Computed values

r2SCAN+D4 gives SbSCl in Pm a mass density of 3.68 g cm⁻³ and an energy relative to competing phases of 69 meV per atom.
DFT-r2SCAN predicts that PbHgO2 in C2/c has a mass density of 8.66 g cm⁻³, an energy relative to competing phases of -9 meV per atom and a cohesive energy of 3.08 eV per atom.